φ-AgIn2 (I4/mcm) was studied in DFT-HSE06 (remark: not checked against measurements), where its specific Sharvin conductance, (001) plane equals 0.824 ×10¹⁵ S/m², its specific Sharvin conductance, (100) plane equals 0.809 ×10¹⁵ S/m², its specific Sharvin conductance, (110) plane equals 0.745 ×10¹⁵ S/m², its specific Sharvin conductance, (101) plane equals 0.786 ×10¹⁵ S/m², its specific Sharvin conductance, (111) plane equals 0.802 ×10¹⁵ S/m² and its direction-averaged specific Sharvin conductance equals 0.795 ×10¹⁵ S/m².
hexagonal NiPdSi (P6̄2m, #189) (structure optimized with r2SCAN) was studied in r2SCAN with spin–orbit coupling, where its specific Sharvin conductance, (0001) plane equals 0.444 ×10¹⁵ S/m², its specific Sharvin conductance, (101̄0) plane equals 0.356 ×10¹⁵ S/m², its specific Sharvin conductance, (112̄0) plane equals 0.363 ×10¹⁵ S/m² and its specific Sharvin conductance, (101̄1) plane equals 0.413 ×10¹⁵ S/m².
Within r2SCAN with spin–orbit coupling, klockmannite copper(II) selenide (P6₃/mmc, #194) (structure optimized with r2SCAN) is found to have a specific Sharvin conductance, (0001) plane of 0.130 ×10¹⁵ S/m², a specific Sharvin conductance, (101̄0) plane of 0.371 ×10¹⁵ S/m², a specific Sharvin conductance, (112̄0) plane of 0.376 ×10¹⁵ S/m² and a specific Sharvin conductance, (101̄1) plane of 0.364 ×10¹⁵ S/m².
hexagonal Cu₄Ge₂Hf₃ (P6̄2m, #189) (structure optimized with r2SCAN) was studied in DFT-r2SCAN, where its specific Sharvin conductance, (0001) plane equals 0.231 ×10¹⁵ S/m², its specific Sharvin conductance, (101̄0) plane equals 0.256 ×10¹⁵ S/m², its specific Sharvin conductance, (112̄0) plane equals 0.251 ×10¹⁵ S/m² and its specific Sharvin conductance, (101̄1) plane equals 0.262 ×10¹⁵ S/m².